Calculated properties

[DFT-r2SCAN] Ge₂Si(001) [No. 15], 16.2 Å thick hydrogen-passivated film: nucleus-to-nucleus film thickness excluding hydrogen atoms = 13.64 Å, smallest separation between two non-hydrogen atoms = 2.345 Å
[GFN1-xTB (tight binding)] SiGe₅C₂ [No. 111]: compression modulus = 97 GPa
[DFT-PBEsol] Si2CO2, Ga substituting for Si in a sheet, 1 in 8 (remark: doubtful): workfunction = 6.93 eV
[PET-OMat-S (machine-learned potential)] Zr4Sc2GaTe2 [Amm2]: atomic volume = 21.9 Å3/atom
[DFT-r2SCAN] B33 ZrNi [No. 63]: D(E) averaged from about 0.2 eV below to about 0.2 eV above EF = 0.596 states/eV per atom, mean carrier speed at the Fermi energy = 3.406 10⁵ m/s
[DFT-PBEsol] PbGeC₂ [No. 115], neutral H interstitial (Hᵢ), 32-site supercell: displacement d_max of the most displaced host atom = 0.473 Å
[DFT-PBE] NbW₃ [No. 65] (remark: doubtful: it includes the strain energy of another functional's geometry): formation energy from the elements = -0.04 eV atom⁻¹
[DFT-PBE] rhombohedral Sb [R-3m], Ge substituting for Sb, 6.25% Ge: unit cell dimension a = 4.315 Å, length of lattice vector c = 11.59 Å, doped-site bond distance d_avg, averaged over the 3 nearest neighbours = 2.807 Å, ΔV/V (per-atom volumes) = -1.998 %
[EAM (force field)] AgCo₃(111) [No. 221], 4.3 Å slab: surface energy = 1.45 J m⁻²
[PET-OMat-S (machine-learned potential)] LaAc₃ [No. 221]: transverse sound velocity vt of the polycrystalline aggregate = 1.025 km/s, Debye temperature ΘD from the average sound velocity = 97.80 K
[SevenNet-l3i5 (machine-learned potential)] Ge2N2O [Cmc21], (010) surface, 5.8 Å film: surface energy = 1.58 J m⁻²
[PET-OMat-S (machine-learned potential)] PdNiGaAl [P4mm] (remark: without LO-TO splitting): maximum zone-center phonon frequency (no LO-TO splitting) = 300 cm⁻¹